DFT results

Formula & System & Theory & Remark & Result \\
\hline
bare m-ZrO2(-111) surface & C atom (bonded to 3 H and C; one of 6 alike) of intact adsorbed SiH2(NHtBu)2, 0.75 nm⁻² coverage & PBEsol ΔSCF on r²SCAN+rVV10 geometries & not checked against measurements & core-level C 1s binding-energy shift (relative to C bonded to 3 H and C in gaseous SiH2(NHtBu)2) -0.36 eV \\
4H-SiC & B-B pair (BC–BSi), 4H polytype, charge 0, Cs symmetry, local vibrational mode: the 2nd highest of 2, mostly of atoms other than the defect's B and B, in a phonon gap & HSE06 at r²SCAN's lattice & its lab check passed, but had no case like this & harmonic wavenumber 671 cm-1 \\
initially bare α-MoO3(010), after adsorbing 1.5 HCl per nm² & 1.29 nm² cell & r²SCAN+rVV10 & from a provisional projection; the slab may be too thin & mean Cl-H ICOHP (added Cl bonded to 1 H) -7.81 eV; mean Cl-H bond order ICOBI (added Cl bonded to 1 H) 0.89 \\
aniline on the bare ZrN(100) surface & non-dissociative adsorption, θ = 0.73 nm⁻² & rev-vdW-DF2 & the same calculation in r2SCAN+rVV10 missed its lab check & adsorption energy (negative if bound) -1.45 eV \\